* monoclinic PtNiGe2(010) surface (P21/m), 7.2 Å thick film: GGA-PBEsol avg. NN distance r_NN 2.367 Å, extent of the slab's atomic coordinates along the surface normal 5.546 Å, shortest interatomic distance 2.305 Å
* columbite-type tin(IV) oxide, Sb dopant on a Sn site (Sb_Sn), substitution level 1/8: BLYP (remark: doubtful: it includes the strain energy of another functional's geometry) substitution energy 1.01 eV
* monoclinic SnPbSi2Ge4 (Pm): GGA-PBE theoretical energy gap 0.00 eV
* Pd (palladium), (001)-oriented surface, 9.7 Å thick film: GGA-PBE E_vac − E_F 5.08 eV [expt.: Pd (Fm-3m): work function 5.12 eV (given as minus the chemical potential of the bulk metal)]